[hybrid DFT (HSE06)] SrZnAsF(100) slab (#129), 6.1 Å thick layer: calculated smallest direct gap = 1.323 eV
[DFT (PBEsol)] Ba3Ta2TiO9 (#164), Cl replacing O (next to 2 Ta), 1 of 27 replaced: density of states within about 0.4 eV of the Fermi level = 0.254 states/eV per atom
[DFT (PBEsol)] V2CrB6 (#191): energy of formation = -0.66 eV/atom
[DFT (LDA)] Li2TaO3(010) slab (#12), 4.4 Å thick layer: electron affinity = 2.76 eV
[PET-OMat-S (machine-learned potential)] ZrAuGa(11-20) slab (#186), 8.7 Å thick layer: surface energy = 1.57 J/m2
[DFT (LDA)] V2MoSi (Ama2), neutral Mo vacancy, 32-atom cell, from the pure elements (remark: doubtful: it includes the strain energy of another functional's geometry): defect formation energy = 3.46 eV
[HSE06+BSE] CsZnTlF4 (#42): binding energy of the lowest direct exciton = 0.907 eV, refractive index at 589 nm with excitons = 1.808
[DFT (LDA)] HfSn3S7Te (P3m1), In substituting for Hf, 1 in 4: density of states within about 0.4 eV of the Fermi level = 0.230 states/eV per atom
[DFT (PBEsol)] AgBi2SbTe4 (I4/mmm): volume = 30.1 Å³/atom
[WC] MgZr2, (10-11) film, about 14 Å thick: density of states within about 0.2 eV of the Fermi level = 0.910 states/eV per atom
[DFT (PBEsol)] ScAl3N4 (P3m1), Hg substituting for Al (site 4 of 6), 1 in 18 (remark: doubtful: the moment doesn't fit the electron count, so bands are partly filled on this k-mesh): net spin moment of the cell = 0.840 μB, largest spin moment on one atom = 0.142 μB
[DFT (r2SCAN)] M-type LuTaO4, Hf replacing Lu, 1 of 4 replaced: substitution energy = 2.10 eV
[r2SCAN+D3(BJ)] tetragonal SrTiO3 (#140), Si replacing O (4-fold site), 1 of 24 replaced: net spin moment of the cell = 2 μB, largest spin moment on one atom = 0.638 μB
[rVV10] ordered GaTe0.375Se0.375S0.25 (#8), neutral Ga vacancy defect (site 8 of 8), 32-atom supercell, referenced to the pure elements: defect formation energy = 2.25 eV
[MS0] Zr3SSe4Te (#156), neutral Se-on-Te antisite, calculated in a cell of 36 atoms: density of states within about 0.4 eV of the Fermi level = 0.125 states/eV per atom
[HISS] GdTe3, I replacing Te (6-fold site) in a sheet, 1 of 24 replaced: density of states within about 0.4 eV of the Fermi level = 0.165 states/eV per atom, net spin moment of the cell = 55.75 μB, largest spin moment on one atom = 7.089 μB